First-principles data

Crystal, Symmetry, System, Functional, Mean B–O distance (defect B to 4 O neighbours) [Å], net spin magnetic moment [μ_B]
HfSiO4, "I4_1/amd, No. 141", "complex formed by a substitutional B impurity at the Si site and a substitutional Ti impurity at the Hf site, q = -1, C2v", DFT (r2SCAN), 1.502, 0